DFT results

HISS run on near-interface Si vacancy with 3 added H in an amorphous SiO2/amorphous InGaZnO4 stack, 1.8 Å into the amorphous SiO2 from interface 1 (remark: one site in one model; a metastable level in HSE06; includes a wider rearrangement of the stack; the same calculation in HSE06 missed its lab check) finished: defect level (+3/+2) above EV of a-InGaZnO4 = 1.38 eV, defect level (+2/+1) above EV of a-InGaZnO4 = 1.20 eV, defect level (+1/0) above EV of a-InGaZnO4 = 1.63 eV